Simulation summary

## Nowotny phase Nb5Si3N
r²SCAN results
compression modulus: 217 GPa

## rhombohedral Hf2Mo2C3 in R-3m, rhombohedral
r²SCAN results
compression modulus: 263 GPa